Crystal & Symmetry & Method & Remark & Result \\
\hline
V14MoIr & P4/mmm, #123 & r²SCAN & - & mean Bader charge (V) 0.24 e; mean Bader charge (Mo) -1.11 e; mean Bader charge (Ir) -2.28 e \\
TmMoO4Br & P-1, #2 & r²SCAN & - & mean Bader basin volume (Tm) 12.8 Å³; mean Bader basin volume (Mo) 10.6 Å³; mean Bader basin volume (O) 15.5 Å³; mean Bader basin volume (Br) 34.6 Å³ \\
NbV2Ge6 & C222, #21 & r²SCAN & - & elastic constant (C44) 108 GPa; elastic constant (C55) 108 GPa; elastic constant (C66) 108 GPa \\
Ti2Ni9Si & P4/mmm & r²SCAN & - & plasma frequency 1.91 eV; rms Fermi velocity 3.11 ×10⁵ m/s; resistivity times mean free path 42.7 ×10⁻¹⁶ Ω m²; lowest plasma frequency 1.23 eV; highest plasma frequency 2.18 eV; resistivity times mean free path along best axis 32.8 ×10⁻¹⁶ Ω m² \\
Nd3S2Br5 & Pnma, #62 & r²SCAN+rVV10 & 4f levels left out & energy above hull 0.0 meV/atom; density 5.37 g/cm³ \\
C11H21N2O5P & P21 & r²SCAN+rVV10 shifted to the HSE06 gap & - & refractive index at 589 nm (at 9° from c) 1.58; refractive index at 589 nm (along b) 1.63; refractive index at 589 nm (nearly perpendicular to the bc plane) 1.67 \\
ScCoIr & Imma & r²SCAN & - & mean Bader basin volume (Sc) 10.5 Å³; mean Bader basin volume (Co) 13.1 Å³; mean Bader basin volume (Ir) 22.0 Å³ \\
Nb12In3Si & Pmmm, #47 & r²SCAN & - & mean Bader charge (Nb) 0.30 e; mean Bader charge (In) -0.80 e; mean Bader charge (Si) -1.17 e \\
BiMnRhO6 & P4_2nm, #102 & r²SCAN+U & - & calculated whole band gap of the insulating spin 0.41 eV \\
Mn5VCl12 & C2/m, #12 & HSE & - & sizes of the largest moments within atomic spheres (Mn) 4.50 μB; sizes of the largest moments within atomic spheres (V) 2.50 μB \\
SrNiPdAl5 & Imm2, #44 & r²SCAN & - & volume 18.1 Å³/atom \\
RhTaO4 & I4_1md, #109 & r²SCAN & - & mean electron mass 2.30 m_e \\
Zr8Rh3Cu & P4/mmm, #123 & r²SCAN & - & mean Bader basin volume (Zr) 17.3 Å³; mean Bader basin volume (Rh) 23.1 Å³; mean Bader basin volume (Cu) 20.1 Å³ \\
PrRh3C & Pm-3m, #221 & r²SCAN & - & mean Bader charge (Pr) 1.56 e; mean Bader charge (Rh) -0.25 e; mean Bader charge (C) -0.81 e \\
VFeRu3 & P-1, #2 & r²SCAN & - & states at the Fermi level per eV per atom of its element (V 3d) 0.98; states at the Fermi level per eV per atom of its element (Fe 3d) 0.79; states at the Fermi level per eV per atom of its element (Ru 4d) 0.60 \\
Li3Tl2NiO6 & C2/m, #12 & r²SCAN+U & - & energy above hull 68 meV/atom; density 7.48 g/cm³; formation energy with spin-orbit coupling -1.323 eV/atom \\